With r2SCAN, we obtain for K$_{2}$SrNb$_{6}$Cl$_{18}$ [R$\bar{3}$, #148] a max. phonon frequency of 365 1/cm, a mean phonon frequency of 184 1/cm, a Debye temperature Θ$_{D}$ based on the mean phonon frequency ⟨ω⟩ of 354 K, a largest gap in the vibrational density of states (VDOS) of 23 1/cm, a phonon zero-point energy E$_{ZP}$ of 34.3 meV per atom and a gravimetric heat capacity at constant volume (298 K) of 0.457 J/(g K).

Calculations on Y$_{3}$ONSe$_{2}$ [C2/m, #12] with r2SCAN yield a max. phonon frequency of 673 1/cm, a highest LO phonon frequency at Γ of 672 1/cm, a mean phonon frequency of 238 1/cm, a Debye temperature Θ$_{D}$ based on the mean phonon frequency ⟨ω⟩ of 457 K, a largest gap in the vibrational density of states (VDOS) of 61 1/cm and a phonon zero-point energy E$_{ZP}$ of 44.3 meV per atom.

With r²SCAN+rVV10, we obtain for MgMn$_{3}$Se$_{4}$ [Pmn2$_{1}$, #31] a max. phonon frequency of 305 1/cm, a highest LO phonon frequency at Γ of 305 1/cm, a mean phonon frequency of 161 1/cm, a Debye temperature Θ$_{D}$ based on the mean phonon frequency ⟨ω⟩ of 310 K, a largest gap in the vibrational density of states (VDOS) of 31 1/cm and a phonon zero-point energy E$_{ZP}$ of 30.0 meV per atom.

With r2SCAN, we obtain for Cd$_{2}$Ru$_{2}$O$_{7}$ [Fd$\bar{3}$m, #227] a max. phonon frequency of 800 1/cm, a highest LO phonon frequency at Γ of 787 1/cm, a mean phonon frequency of 328 1/cm, a Debye temperature Θ$_{D}$ based on the mean phonon frequency ⟨ω⟩ of 630 K, a largest gap in the vibrational density of states (VDOS) of 46 1/cm and a phonon zero-point energy E$_{ZP}$ of 61.0 meV per atom.

With r2SCAN, we obtain for BaPt2S3 [P41212] a max. phonon frequency of 446 1/cm, a mean phonon frequency of 200 1/cm, a Debye temperature Θ$_{D}$ based on the mean phonon frequency ⟨ω⟩ of 383 K, a largest gap in the vibrational density of states (VDOS) of 118 1/cm, a phonon zero-point energy E$_{ZP}$ of 37.2 meV per atom and a gravimetric heat capacity at constant volume (298 K) of 0.216 J/(g K).

Calculations on Ba$_{4}$MnSn$_{3}$O$_{12}$ [Im$\bar{3}$m, #229] with r²SCAN+U yield a max. phonon frequency of 766 1/cm, a mean phonon frequency of 296 1/cm, a Debye temperature Θ$_{D}$ based on the mean phonon frequency ⟨ω⟩ of 567 K, a largest gap in the vibrational density of states (VDOS) of 11 1/cm, a phonon zero-point energy E$_{ZP}$ of 55.0 meV per atom and a gravimetric heat capacity at constant volume (298 K) of 0.357 J/(g K).

With r²SCAN+rVV10, we obtain for Tl$_{2}$MnGeTe$_{4}$ [I$\bar{4}$2m, #121] (remark: may be too low, without LO-TO splitting) a max. phonon frequency of 229 1/cm.

Calculations on CuBe$_{2}$GaSe$_{4}$ [I$\bar{4}$2m, #121] with r2SCAN yield a max. phonon frequency of 537 1/cm, a highest LO phonon frequency at Γ of 537 1/cm, a mean phonon frequency of 233 1/cm, a Debye temperature Θ$_{D}$ based on the mean phonon frequency ⟨ω⟩ of 447 K, a largest gap in the vibrational density of states (VDOS) of 103 1/cm and a phonon zero-point energy E$_{ZP}$ of 43.4 meV per atom.

Calculations on silver aluminum diselenide (AgAlSe$_{2}$) [P$\bar{4}$m2, #115] with r²SCAN+rVV10 yield a max. phonon frequency of 421 1/cm, a highest LO phonon frequency at Γ of 421 1/cm, a mean phonon frequency of 170 1/cm, a Debye temperature Θ$_{D}$ based on the mean phonon frequency ⟨ω⟩ of 327 K, a largest gap in the vibrational density of states (VDOS) of 111 1/cm and a phonon zero-point energy E$_{ZP}$ of 31.7 meV per atom.

Calculations on Ca2ZrSi4O12 [P21/m] with r2SCAN yield a max. phonon frequency of 1199 1/cm, a highest LO phonon frequency at Γ of 1199 1/cm, a mean phonon frequency of 470 1/cm, a Debye temperature Θ$_{D}$ based on the mean phonon frequency ⟨ω⟩ of 901 K, a largest gap in the vibrational density of states (VDOS) of 98 1/cm and a phonon zero-point energy E$_{ZP}$ of 87.3 meV per atom.

Calculations on BaCoRuO$_{6}$ [P312, #149] with r²SCAN+U yield a max. phonon frequency of 725 1/cm, a mean phonon frequency of 373 1/cm, a Debye temperature Θ$_{D}$ based on the mean phonon frequency ⟨ω⟩ of 716 K, a largest gap in the vibrational density of states (VDOS) of 68 1/cm, a phonon zero-point energy E$_{ZP}$ of 69.4 meV per atom and a gravimetric heat capacity at constant volume (298 K) of 0.424 J/(g K).

With r²SCAN+rVV10, we obtain for AgGaGeSe$_{4}$ [I$\bar{4}$, #82] a max. phonon frequency of 292 1/cm, a highest LO phonon frequency at Γ of 292 1/cm, a mean phonon frequency of 150 1/cm, a Debye temperature Θ$_{D}$ based on the mean phonon frequency ⟨ω⟩ of 288 K, a largest gap in the vibrational density of states (VDOS) of 30 1/cm and a phonon zero-point energy E$_{ZP}$ of 28.0 meV per atom.

With r2SCAN, we obtain for YCoB$_{2}$ [Pnma, #62] (remark: may be too low, without LO-TO splitting) a max. phonon frequency of 925 1/cm.

With r2SCAN, we obtain for Ba$_{2}$Gd(BO$_{3}$)$_{2}$Cl [P2$_{1}$/m, #11] a max. phonon frequency of 1420 1/cm, a highest LO phonon frequency at Γ of 1394 1/cm, a mean phonon frequency of 414 1/cm, a Debye temperature Θ$_{D}$ based on the mean phonon frequency ⟨ω⟩ of 794 K, a largest gap in the vibrational density of states (VDOS) of 215 1/cm and a phonon zero-point energy E$_{ZP}$ of 77.0 meV per atom.

Calculations on LaYRu4P4 [P4/mmm] with r2SCAN yield a max. phonon frequency of 405 1/cm, a mean phonon frequency of 229 1/cm, a Debye temperature Θ$_{D}$ based on the mean phonon frequency ⟨ω⟩ of 439 K, a largest gap in the vibrational density of states (VDOS) of 63 1/cm, a phonon zero-point energy E$_{ZP}$ of 42.5 meV per atom and a gravimetric heat capacity at constant volume (298 K) of 0.293 J/(g K).

With r2SCAN, we obtain for MoFe$_{2}$B$_{4}$ [Immm, #71] a max. phonon frequency of 830 1/cm, a mean phonon frequency of 439 1/cm, a Debye temperature Θ$_{D}$ based on the mean phonon frequency ⟨ω⟩ of 842 K, a largest gap in the vibrational density of states (VDOS) of 113 1/cm, a phonon zero-point energy E$_{ZP}$ of 81.6 meV per atom and a gravimetric heat capacity at constant volume (298 K) of 0.479 J/(g K).

With r2SCAN, we obtain for MgAlF$_{6}$ [Fm$\bar{3}$m, #225] (remark: may be too low, without LO-TO splitting) a max. phonon frequency of 623 1/cm.

Calculations on tetragonal tribasic sodium phosphate with r2SCAN yield a max. phonon frequency of 1112 1/cm, a highest LO phonon frequency at Γ of 1112 1/cm, a mean phonon frequency of 391 1/cm, a Debye temperature Θ$_{D}$ based on the mean phonon frequency ⟨ω⟩ of 749 K, a largest gap in the vibrational density of states (VDOS) of 338 1/cm and a phonon zero-point energy E$_{ZP}$ of 72.6 meV per atom.

With r2SCAN, we obtain for trirutile zinc tantalate a max. phonon frequency of 890 1/cm, a mean phonon frequency of 355 1/cm, a Debye temperature Θ$_{D}$ based on the mean phonon frequency ⟨ω⟩ of 682 K, a largest gap in the vibrational density of states (VDOS) of 25 1/cm, a phonon zero-point energy E$_{ZP}$ of 66.1 meV per atom and a gravimetric heat capacity at constant volume (298 K) of 0.328 J/(g K).

Calculations on Sr$_{7}$Mn$_{4}$O$_{15}$ [P2$_{1}$/c, #14] with r²SCAN+U yield a max. phonon frequency of 818 1/cm, a mean phonon frequency of 325 1/cm, a Debye temperature Θ$_{D}$ based on the mean phonon frequency ⟨ω⟩ of 624 K, a largest gap in the vibrational density of states (VDOS) of 0 1/cm, a phonon zero-point energy E$_{ZP}$ of 60.5 meV per atom and a gravimetric heat capacity at constant volume (298 K) of 0.480 J/(g K).

With r2SCAN, we obtain for Na$_{5}$AuO$_{4}$ [C2/m, #12] a max. phonon frequency of 594 1/cm, a highest LO phonon frequency at Γ of 594 1/cm, a mean phonon frequency of 278 1/cm, a Debye temperature Θ$_{D}$ based on the mean phonon frequency ⟨ω⟩ of 533 K, a largest gap in the vibrational density of states (VDOS) of 24 1/cm and a phonon zero-point energy E$_{ZP}$ of 51.7 meV per atom.

With r2SCAN, we obtain for ZrNbP [Pnma, #62] a max. phonon frequency of 386 1/cm, a mean phonon frequency of 231 1/cm, a Debye temperature Θ$_{D}$ based on the mean phonon frequency ⟨ω⟩ of 444 K, a largest gap in the vibrational density of states (VDOS) of 35 1/cm, a phonon zero-point energy E$_{ZP}$ of 43.0 meV per atom and a gravimetric heat capacity at constant volume (298 K) of 0.311 J/(g K).

Calculations on CsNiI3 [P63/mmc] with r²SCAN+U+rVV10 yield a max. phonon frequency of 176 1/cm, a mean phonon frequency of 81 1/cm, a Debye temperature Θ$_{D}$ based on the mean phonon frequency ⟨ω⟩ of 155 K, a largest gap in the vibrational density of states (VDOS) of 15 1/cm, a phonon zero-point energy E$_{ZP}$ of 15.0 meV per atom and a gravimetric heat capacity at constant volume (298 K) of 0.215 J/(g K).

Calculations on Sc$_{2}$In$_{4}$O$_{9}$ [P$\bar{3}$c1, #165] with r2SCAN yield a max. phonon frequency of 650 1/cm, a highest LO phonon frequency at Γ of 650 1/cm, a mean phonon frequency of 337 1/cm, a Debye temperature Θ$_{D}$ based on the mean phonon frequency ⟨ω⟩ of 646 K, a largest gap in the vibrational density of states (VDOS) of 23 1/cm and a phonon zero-point energy E$_{ZP}$ of 62.6 meV per atom.